DFT results

When an N atom (in C4H13N2Si; bonded to 2 C and Si, and to Ti of the surface) of the adsorbed product of the step SiH(NMe2)3 → SiH(NMe2)2* + NMe2* on clean TiN(100) (adsorbate coverage of 0.86 per nm²) is calculated with r²SCAN ΔSCF on r²SCAN+rVV10 geometries (remark: its lab check passed, but had no case like this; the program warned about the relaxation's electronic state; the product may have lower forms), the initial-state component of the N 1s binding energy shift with respect to the substrate line is 0.67 eV. We ran PBEsol ΔSCF on HSE06 geometries on an N atom (bonded to 4 Ga at 1.94 to 1.96 Å; 3.2 Å from the defect's centre; 3.5 Å into the GaN from the interface at the N face (000-1) of GaN) at an N vacancy (charge 0; spin moment 1 μB; 3.6 Å into the GaN from the interface at the N face (000-1) of GaN) in a stack of Al0.25Ga0.75N/GaN(0001) with the Al0.25Ga0.75N coherently strained to the substrate (remark: atoms' shifts narrowly missed their lab check; one small model of the interface; the alloy is an ordered stand-in) and found that its N 1s initial-state shift with respect to the average binding energy in the interior of the GaN without the defect is 0.01 eV and its core-hole relaxation part of the N 1s chemical shift with respect to the mean line inside the defect-free GaN is -0.15 eV. When an N atom (bonded to 4 Ga at 1.91 to 2.00 Å; 2.0 Å from the defect's centre; 1.5 Å into the GaN from the interface at the Ga face (0001) of GaN) at a Ga dangling bond (backed by three N) (charge 0; spin moment 1 μB; 0.7 Å into the GaN from the interface at the Ga face (0001) of GaN) in a stack of HfO2 on (0001) GaN is calculated with PBEsol ΔSCF on HSE06 geometries (remark: atoms' shifts narrowly missed their lab check; one small model of the interface), the initial-state contribution to the N 1s core-level shift relative to the same atom without the defect is 0.05 eV and the N 1s chemical shift due to final-state effects, relative to the same atom in the defect-free system is -0.12 eV.